Relaxed structures from a DFT study of Pd on Zn's site in ZnO (P63mc)

They can include metastable forms, forms that only their symmetry keeps from distorting, and reference structures, such as a clean host or a free molecule. Many lattices were held, and may come from another functional. Learned potentials proposed many of the starting structures, and made any amorphous part.

A supercell with the defect (70 O, 1 Pd and 69 Zn atoms, charge +1, net moment 1 μB), relaxed in HSE06:
140
Lattice="0 11.2078 -5.2115 8.0885 -8.4059 -5.2115 -8.0885 -8.4059 -5.2115" pbc="T T T"
O -0.003 -9.386 -13.607
O -0.011 -3.71 -13.636
Zn -0.005 -7.485 -13.107
Zn 1.626 -4.659 -13.107
Zn -1.62 -4.665 -13.028
Zn -3.244 -1.864 -13.033
Zn -0.004 -1.845 -12.999
Zn 3.235 -1.839 -12.985
O 0.009 -7.472 -11.12
O 3.204 -7.463 -11.146
O -1.616 -4.675 -11.055
O 1.614 -4.688 -11.12
O -3.243 -1.87 -11.057
O -1.62 0.946 -11.058
O 4.836 0.921 -11.06
O 0.005 -13.054 -11.041
O -1.631 -10.275 -11.024
O 1.613 -10.277 -11.029
O -3.233 -7.485 -11.05
O -0.002 -1.86 -11.018
O 3.219 -1.866 -11.006
O -4.789 0.892 -10.965
O 1.613 0.929 -11.041
Pd -6.638 1.963 -10.757
Zn -1.6 -6.547 -10.453
Zn 1.61 -6.54 -10.453
Zn 3.221 -3.759 -10.455
Zn 0.012 -3.75 -10.458
Zn 0.007 -14.896 -10.386
Zn -1.618 -12.141 -10.408
Zn 1.633 -12.139 -10.399
Zn -0.002 -9.327 -10.441
Zn -3.223 -3.735 -10.427
Zn -4.87 -0.985 -10.396
Zn -1.636 -0.922 -10.437
Zn 1.609 -0.926 -10.385
Zn 4.863 -0.946 -10.428
Zn 6.433 1.841 -10.398
Zn -3.206 1.906 -10.4
Zn -0.004 1.876 -10.436
Zn 3.231 1.867 -10.433
O -6.547 1.912 -8.704
O -0.014 -9.333 -8.457
O 3.219 -9.333 -8.466
O 4.862 -6.565 -8.461
O -4.825 -6.516 -8.454
O -1.608 -6.543 -8.47
O 1.625 -6.543 -8.477
O 0.009 -3.753 -8.469
O 3.239 -3.763 -8.466
O -3.22 -3.717 -8.451
O -1.634 -0.922 -8.453
O -0.015 1.874 -8.452
O 3.242 1.872 -8.451
O -1.605 4.658 -8.455
O 1.629 4.663 -8.454
O 4.859 4.681 -8.458
O -1.627 -12.132 -8.431
O 1.617 -12.139 -8.422
O -3.28 -9.335 -8.43
O -6.462 -3.753 -8.44
O 6.463 -3.748 -8.431
O -4.877 -0.937 -8.43
O 1.615 -0.933 -8.363
O 4.865 -0.936 -8.446
O -3.248 1.878 -8.434
O 6.452 1.873 -8.437
O -4.815 4.698 -8.388
Zn -0.052 -1.899 -7.875
Zn 3.276 -1.908 -7.874
Zn -4.915 0.965 -7.934
Zn 1.612 0.987 -7.858
Zn -1.628 -10.26 -7.825
Zn 1.603 -10.264 -7.82
Zn 4.819 -10.267 -7.826
Zn -3.217 -7.461 -7.814
Zn 0.009 -7.468 -7.833
Zn 3.234 -7.474 -7.827
Zn -1.616 -4.678 -7.838
Zn 1.621 -4.685 -7.832
Zn 4.851 -4.701 -7.826
Zn -4.825 -4.643 -7.804
Zn -6.466 -1.895 -7.783
Zn -3.248 -1.852 -7.814
Zn 6.456 -1.888 -7.784
Zn -1.633 0.94 -7.817
Zn 4.848 0.926 -7.813
Zn -3.212 3.734 -7.792
Zn 0.01 3.741 -7.816
Zn 3.252 3.743 -7.827
Zn -1.629 6.511 -7.813
Zn 1.619 6.52 -7.813
Zn -4.832 -10.294 -7.743
O 0.032 -7.469 -5.856
O 3.263 -7.476 -5.85
O -1.609 -4.663 -5.855
O 1.634 -4.676 -5.853
O 3.255 3.726 -5.851
O -3.186 -7.454 -5.841
O 6.529 -7.502 -5.83
O 4.864 -4.685 -5.842
O -4.812 -4.601 -5.834
O -0.015 -1.883 -5.844
O 3.248 -1.887 -5.845
O -3.232 -1.837 -5.838
O -1.614 0.932 -5.838
O 1.623 0.949 -5.83
O -3.245 3.704 -5.824
O 0.005 3.722 -5.838
O -1.655 6.463 -5.842
O 1.627 6.485 -5.841
O -0.134 9.097 -5.756
O -6.327 -7.238 -5.749
Zn 1.618 -0.939 -5.663
Zn 4.886 -6.555 -5.222
Zn -1.566 -6.526 -5.218
Zn 1.646 -6.546 -5.219
Zn 0.015 -3.765 -5.226
Zn 3.249 -3.764 -5.208
Zn -3.197 -3.692 -5.201
Zn -4.866 -0.908 -5.24
Zn -1.625 -0.922 -5.206
Zn 4.855 -0.931 -5.194
Zn -3.268 1.832 -5.237
Zn -0.016 1.87 -5.201
Zn 3.266 1.876 -5.215
Zn -1.633 4.614 -5.194
Zn 1.636 4.622 -5.204
Zn -4.689 -6.423 -5.132
Zn -0.017 7.272 -5.138
O 0 -3.769 -3.252
O -3.227 -3.732 -3.221
O 3.215 -3.709 -3.23
O -1.626 -0.943 -3.229
O 0.003 1.877 -3.224
Zn -0.13 -1.973 -2.555
Zn -1.609 0.926 -2.602
Zn -0.003 3.755 -2.592
Zn 1.645 1.098 -2.55
O 1.52 -0.878 -2.36
